BaCu2(TeO3)2Cl2 in P21 by r2SCAN (remark: without LO-TO splitting) -> ω_max(Γ) 743 cm⁻¹
Cs3Rh2F9 in P6_3/mmc, No. 194 by r2SCAN (remark: without LO-TO splitting) -> ω_max(Γ) 596 cm⁻¹
Bi4MnS7 in C2/m, No. 12 by r2SCAN (remark: without LO-TO splitting) -> ω_max(Γ) 296 cm⁻¹
Co3Cr4(PO4)6 in P-1, No. 2 by r²SCAN+U (remark: without LO-TO splitting) -> ω_max(Γ) 1237 cm⁻¹